When the reaction MoCl5 → MoCl4* + Cl* at a full inhibitor layer of (dimethylamino)trimethylsilane (bound by SiMe3(NMe2) → SiC5H14N* + ½ H2; 1.9 per nm²), less one molecule per cell, on bare Ru(0001) slab (1.57 nm² cell, gas at 10 Pa) is calculated with transition-state theory on r²SCAN+rVV10 (remark: not checked against measurements; other bonds change too; the product can fall back, so it assumes a further step that takes 1 s; with estimated vibrations), the log10 of the net rate per site in s⁻¹, ignoring competing reactions (250 °C) is 1.7, the log10 of the net rate per site in s⁻¹, ignoring competing reactions (400 °C) is 1.5 and the log10 of the net rate per site in s⁻¹, ignoring competing reactions (550 °C) is 1.3.
When an O atom (neighbours Ga at 1.85 Å (which has 4 O), Ga at 1.95 Å (5 O), In at 2.11 Å (5 O); 2.94 Å from the defect) at an O vacancy (charge +1; the missing O was bonded to 1 In and 2 Ga; nearest metals Ga at 1.8 Å, Ga at 2.0 Å, In at 2.1 Å, Ga at 3.6 Å and Ga at 3.6 Å) in amorphous In-Ga-O with In:Ga = 1:5 is calculated with HSE06 on r²SCAN geometries (remark: a learned potential made the glass; this form is never the stable one in HSE06), the net s spin on the atom (in its PAW sphere) is 0.007 electrons and the net p spin on the atom (in its PAW sphere) is 0.040 electrons.
We ran HSE06 on r²SCAN geometries on an H atom (of a hydroxyl; nearest O at 0.968 and 2.42 Å; its O has Zn at 2.07 Å (which has 5 O), In at 2.09 Å (4 O)) at an O vacancy holding two H (charge +2; as one H on metal and a hydroxyl; the missing O was bonded to 2 In, 1 Ga and 1 Zn; nearest metals Zn at 2.0 Å, Ga at 2.1 Å, In at 2.6 Å, In at 2.7 Å and Ga at 3.3 Å) in low-density a-InGaZnO4 model with ρ = 4.75 g·cm⁻³ (remark: such values missed their lab check, which had only other elements; a learned potential made the glass) and found that its quadrupole coupling C_Q of ²H is 0.300 MHz and its field-gradient asymmetry η is 0.09.
When an As_Al center in AlSb (aluminum antimonide) [F-43m, no. 216] (neutral, 1e20 defects/cm³) is calculated with r²SCAN + T-matrix and Boltzmann transport (remark: this method missed its lab check), the reduction of the lattice thermal conductivity at 300 K is 66 % and the added thermal resistivity at 300 K is 31 m K/kW.
We ran r2SCAN meta-GGA on t-phase ZrO2 (P42/nmc) with 3.12% Ca (cation-site basis) and 1.56% compensating O vacancies (O-site basis) (stress-free, one quasi-random Zr31CaO63 cell) (remark: the same calculation in r2SCAN+rVV10 missed its lab check) and found that its mean static permittivity (at fixed strain) is 52.8, its lowest principal static permittivity (at fixed strain) is 19.7, its middle principal static permittivity (at fixed strain) is 65.9 and its highest principal static permittivity (at fixed strain) is 72.7.
When N on Si's site next to Pt on Si's site in diamond cubic Si [Fd-3m] (charge +1, C3v symmetry, local vibrational mode: the only one, 2-fold degenerate) is calculated with r2SCAN meta-GGA, the share of the mode's kinetic energy (on the defect's N) is 0.74, the share of the mode's kinetic energy (on a Si 1.90 Å from the defect's N, the highest in share of 3 such) is 0.07, the share of the mode's kinetic energy (on a Si 1.90 Å from the defect's N, the 2nd highest in share of 3 such) is 0.07 and the share of the mode's kinetic energy (on a Si 1.90 Å from the defect's N, the 3rd highest in share of 3 such) is 0.07.
We ran HSE06-D3(BJ) on r²SCAN+rVV10 geometries on the midpoint configuration between AbC AcB and AbC BaC in antiparallel-stacked bilayer SnSe2 (at +4% biaxial strain, sites lettered from the bottom, anions in capitals) (remark: not checked against measurements; sensitive to the layer spacing, which this method didn't relax) and found that its energy relative to AbC AcB stacking is 42.19 meV per unit cell.
When a C_O center in tetragonal BTO (on the 2c site with 2 Ti neighbours at a mean 1.99 Å) is calculated with HSE06 hybrid DFT (remark: the perfect host is probably unstable at 0 K; the host's gap is unsure), the transition level above valence band (+4/-2) is 2.57 eV and the transition level below conduction band (+4/-2) is 0.80 eV.
When the gas-phase DI process e⁻ + Rh(CO)(NH3) → 2e⁻ + Rh(CO)⁺ + NH3 is calculated with B2GP-PLYP-D3(BJ)//ωB97X-D3(BJ) (remark: not checked against measurements), the thermochemical threshold energy at 0 K is 9.41 eV.
We ran PBEsol ΔSCF on r²SCAN+rVV10 geometries on an F atom (bonded to Ti of the surface; one of 2 alike) of reacted SF6 (split into F4S (with no bond to the surface) and 2 × F (on Ti)) on TiN(111) with a complete O monolayer at the would-be N positions and 1/3 ML of H bound to O (coverage 1.08 per nm²) (remark: not checked against measurements; an idealized termination; other products may be lower) and found that its core-level F 1s binding-energy shift (relative to F bonded to S in gaseous SF6, after adding the adsorbate-free surface's work function) is -6.55 eV.
When an O atom (bonded to O and Al of the surface) of adsorbed atomic O on bare α-Al2O3(0001) (coverage 0.73 per nm²) is calculated with HSE06 ΔSCF on r²SCAN+rVV10 geometries (remark: not checked against measurements; less sure, as electrons probably drifted into a level that the hole pulls down), the core-level O 1s binding-energy shift (relative to O bonded to 2 H in gaseous H2O) is -2.98 eV.
When a coherent epitaxial Ru layer on clean c-TaN(100) is calculated with r²SCAN+rVV10 (remark: this method missed its lab check on wetting; depends on the slab's thickness, as the crystal is unstable; includes a change of the substrate itself; a soft, vacancy-free slab, unlike the real crystal; the slab's layers can slide, which moves energies by 0.2 eV), the energy per atom to add monolayer 1 from the unstrained bulk metal (negative if it wets) is 0.78 eV, the change in surface energy from the first monolayer, against the bulk metal is 1.29 J/m² and the binding energy per atom of the first monolayer against free atoms (positive if bound) is 5.89 eV.
When an inhibitor layer of phenol (bound by phenol → C6H5O* + H*, opening a bond of the surface) on model SiOCH: methylated a-SiO2, 2.8 Si-CH3 nm⁻², 1.4 OH nm⁻² (1.45 nm² cell) is calculated with rev-vdW-DF2//r²SCAN+rVV10 (remark: r2SCAN+rVV10 missed its lab check on layers' densities and losses; one patch of a glass that a learned potential made; the slab may have a lower form; this layer may not form), the reaction energy per added molecule (from 0 to 0.7 per nm²) is -0.87 eV, the reaction energy per added molecule (from 0.7 to 1.4 per nm²) is -0.72 eV, the reaction energy per added molecule (from 1.4 to 2.1 per nm²) is -1.01 eV, the reaction energy per added molecule (from 2.1 to 2.8 per nm²) is -0.41 eV and the reaction energy per added molecule (from 2.8 to 3.4 per nm²) is -0.75 eV.
We ran HSE06 hybrid DFT on Va_O-Na_Zn in wurtzite zinc(II) oxide (in its lowest form at each charge) (remark: not checked against measurements) and found that its relaxation volume (charge +1, Fermi level at the valence band top) is 13.8 Å³, its relaxation volume (charge +1, Fermi level at the conduction band bottom) is 16.4 Å³, its slope of the formation energy with tensile biaxial strain in the (001) plane (charge +1, Fermi level at the valence band top) is -167 meV/%, its slope of the formation energy with tensile strain under uniaxial stress along [100] (charge +1, Fermi level at the valence band top, minimum over orientations) is -52 meV/% and its slope of the formation energy with tensile strain under uniaxial stress along [100] (charge +1, Fermi level at the valence band top, maximum over orientations) is -44 meV/%.
When the gas-phase reaction P(OtBu)3 → P(OH)(OtBu)2 + Me2C=CH2 is calculated with transition-state theory on PBE0-D3(BJ) (remark: not checked against measurements), the log10 of the high-pressure rate constant in s⁻¹ (200 °C) is -8.4, the log10 of the high-pressure rate constant in s⁻¹ (300 °C) is -4.5 and the log10 of the high-pressure rate constant in s⁻¹ (400 °C) is -1.7.
When the reaction MoF6 → MoF4* + F* + F* (in which further bonds part too) on bare Mo(110) (1.12 nm² cell, gas at 10 Pa) is calculated with transition-state theory on optB88-vdW//r²SCAN+rVV10 (remark: r2SCAN+rVV10 missed its lab check on sticking probabilities; with estimated vibrations), the log10 of the rate constant of the reaction from the adsorbed state in s⁻¹ (250 °C) is 11.8.
When an isolated pair of neutral As and Mo atoms (lowest electronic state found, head-on collision, by centre-of-mass energy) is calculated with scalar-relativistic PBE0 (remark: not checked against measurements), the distance of closest approach (at 1 eV) is 1.813 Å, the distance of closest approach (at 3 eV) is 1.735 Å, the distance of closest approach (at 10 eV) is 1.583 Å, the distance of closest approach (at 30 eV) is 1.380 Å, the distance of closest approach (at 100 eV) is 1.109 Å and the distance of closest approach (at 300 eV) is 0.858 Å.
We ran PBEsol + a Boltzmann size-effect model on beta′-MgAg (averaged over orientations, single crystal with fully diffuse surfaces) (remark: not checked against measurements; its bulk resistivity comes from a calculation that missed its lab check) and found that its square-wire resistivity at 295 K (5 nm wide) is 21.6 μΩ cm, its square-wire resistivity at 295 K (10 nm wide) is 12.7 μΩ cm, its square-wire resistivity at 295 K (20 nm wide) is 8.13 μΩ cm and its square-wire resistivity at 295 K (50 nm wide) is 5.37 μΩ cm.
When the second transition state in the aqueous cleavage of the Si-N bond of Si(CH2SiH3)(OH)2-NHSiH3 (a cluster model of SiCN) by acid hydrolysis with H3O⁺ (3 further explicit waters, etchant at 1 mol/L, associative path; at this point: Si-N breaks and H transfer) is calculated with B3LYP-D4/C-PCM, the Si-N distance (bond to the leaving group) is 2.149 Å and the magnitude of the imaginary frequency is 492 cm-1.
We ran DD-RSH-CAM on a Mo_B center in hexagonal boron nitride and found that its distance from the Mo atom to its nearest neighbour, N (charge -1) is 1.96 Å, its displacement of the Mo atom from the lattice site (charge -1) is 1.38 Å, its distance from the Mo atom to its nearest neighbour, N (charge -2) is 2.02 Å and its displacement of the Mo atom from the lattice site (charge -2) is 1.44 Å.
We ran r²SCAN+rVV10 on a free-standing (100) film of 6 cation layers cut from monoclinic (P21/c) Hf0.5Zr0.5O2 (Hf and Zr in alternate planes, 1×2 cell, bare) (remark: not checked against measurements) and found that its surface energy (mean of both faces) is 2.06 J/m², its energy relative to the bulk monoclinic (P21/c) phase is 589.1 meV per cation and its magnitude of the difference between its faces' vacuum levels is 0.00 eV.
When Hf0.5Zr0.5O2:Si (Pca2₁, Si on 6.25% of cation sites) ((001) film at -2% biaxial strain, one quasi-random Hf15Zr15Si2O64 cell, uniform polarization reversal with the polar and spacer layers swapping roles) is calculated with GGA-PBEsol (remark: not checked against measurements), the switching barrier is 34.2 meV per formula unit, the energy of the reversed state relative to the start, with the dopants left in place is -0.8 meV per formula unit and the spontaneous polarization (half the charge switched along c) is 49.3 μC/cm².
We ran HSE06 on r²SCAN+rVV10 geometries on La-substituted AlN in the rocksalt structure (La cation-site fraction 8.33%) (stress-free, one quasi-random Al44La4N48 cell) (remark: not checked against measurements) and found that its highest filled level relative to the wurtzite phase's (aligned at the anions) is 0.00 eV and its lowest empty level relative to the wurtzite phase's (aligned at the anions) is -0.08 eV.
We ran r²SCAN+rVV10 on the reaction Zn-O + H2O → Zn-OH + H-O of one molecule with one Zn-O bond in amorphous-phase Zn2SiO4 (at one 2.09 Å bond picked for a low product, with the attacked Zn bonded to 4 O, and the leaving O to 1 Si and 2 Zn at angles of 97° and 137° to the bond, at the transition state) (remark: a learned potential made the glass; a higher saddle may lie on the way) and found that its Bader charge of the attacked Zn is 1.34 e, its Bader charge of the leaving O is -1.46 e, its Bader charge of the molecule's O is -1.27 e and its Bader charge of the transferred H is 0.65 e.